DFT results

Calculations on HfO2 in space group Pca2₁ (No. 29) ((111) film, +3% biaxial strain, homogeneous switching via the tetragonal phase) with r²SCAN+rVV10 (remark: the tetragonal structure is no minimum here, so the path may pass by others) yield an average anion displacement relative to the cations of 0.494 angstrom and an average dynamical charge per anion along the switching path of -1.92 e.

With DFT-PBEsol, we obtain for L12 Ni3Sn (Pm-3m) (r2SCAN structure) a ballistic conductance per unit area across the (001) plane of 0.215 ×10¹⁵ S/m², a ballistic conductance per unit area across the (110) plane of 0.237 ×10¹⁵ S/m² and a ballistic conductance per unit area across the (111) plane of 0.237 ×10¹⁵ S/m².

With r²SCAN+rVV10, we obtain for tetragonal (P42/nmc) ZrO2 with Be on 3.12% of the cation sites and compensating vacancies on 1.56% of the O sites (clamped to the polar phase's (001) plane at 0% biaxial strain, in its own lowest orientation, one quasi-random Zr31BeO63 cell) (remark: not checked against measurements; the tetragonal cell is distorted, and is tetragonal only on average) a direction-averaged optical permittivity of 4.97.

With rev-vdW-DF2, we obtain for the surface reaction TaHBr4_ads + H_ads → TaBr4_ads + H2_ads on Al-terminated Al3Ta(110) a dTS(Ta-H), breaking bond of 2.42 angstrom, a d(H–H) at the saddle point for the bond being formed of 1.05 angstrom, a magnitude of the imaginary frequency at the transition state in the rigid-slab approximation of 1134 cm-1, a q_ads(TS), net Bader charge of -2.37 e and a zero-point energy correction to the forward activation energy of -0.09 eV.

Calculations on the reaction Si-N + H2 → Si-H + H-N of one molecule with one Si-N bond in amorphous Si3N4 (at one 1.74 Å bond picked as typical, with the attacked Si bonded to 4 N, and the leaving N to 3 Si at angles of 93° and 145° to the bond, in the product) with r²SCAN+rVV10 (remark: a learned potential made the glass; the attacked bond doesn't fully break) yield a d(Si–N) between the attacked and leaving atoms of 1.87 angstrom, a Si–H distance (attacked atom to the molecule's attacking atom) of 1.52 angstrom, a H–H separation between the attacking and transferring atoms of the molecule of 2.59 angstrom and a N(leaving)–H(transferred) distance of 1.04 angstrom.

Calculations on the reaction Ru(dmbd)(CO)3* + O* → Ru(dmbd)(CO)2* + CO2* on Ru(0001) precovered with 7.5 O per nm² (1.59 nm² cell, dmbd: 2,3-dimethylbutadiene) with harmonic transition-state theory on optB88-vdW//rev-vdW-DF2 (remark: the same calculation in rev-vdW-DF2 missed its lab check on clean surfaces' barriers; an adsorbed state may be short-lived; the barrier may be too high, as the path starts above the reactants' lowest state; only an estimate, as no saddle converged; may be too fast, as any rise to the separated fragments isn't counted) yield a log10 of the forward rate constant in site⁻¹ s⁻¹ at 200 °C and unit coverages of -17.0, a log10 of the forward rate constant in site⁻¹ s⁻¹ at 300 °C and unit coverages of -11.6 and a log10 of the forward rate constant in site⁻¹ s⁻¹ at 400 °C and unit coverages of -7.7.

With r²SCAN+rVV10//rev-vdW-DF2, we obtain for the reaction NbI5(g) + 2 SiHCl3(g) + 9/2 H2(g) → NbSi2(s) + 6 HCl(g) + 5 HI(g) (remark: this method missed its lab check, putting depositions too far uphill) a reaction energy from total electronic energies of 6.55 eV, a ΔrG at 200 °C, pi = 1 bar for every gas of 3.98 eV, a ΔrG at 300 °C, pi = 1 bar for every gas of 3.48 eV and a ΔrG at 400 °C, pi = 1 bar for every gas of 2.99 eV.

Calculations on (cyclopentadienyl)trimethoxohafnium adsorbed on wurtzite CoO(0001) with 5.7 bridging OH per nm² (a model of native cobalt oxide) (1.40 nm² supercell, gas pressure 10 Pa) with transition-state theory on optB88-vdW//r²SCAN+rVV10 (remark: not checked against measurements; includes a rearrangement of the surface; this method nearly closes the oxide's gap) yield a log₁₀ of the equilibrium fractional surface coverage of the undissociated molecule at 250 °C, reactions excluded of -0.1.